formula; system; method; TS bond length of the Ti–N bond that is cleaved [Å]; lower bound on the magnitude of the imaginary frequency at the transition state [cm^-1]
W(110), with half a layer of O in threefold hollows (2×1); reaction Ti(NMe2)4 → Ti(NMe2)3* + NMe2* (dissociative adsorption), 1.13 nm² cell; r2SCAN+rVV10; 2.61; 139
pristine Ag(111) surface; reaction Ti(NMe2)4 → Ti(NMe2)3* + NMe2* (dissociative adsorption), 1.15 nm² surface cell; r2SCAN+rVV10; 3.11; 46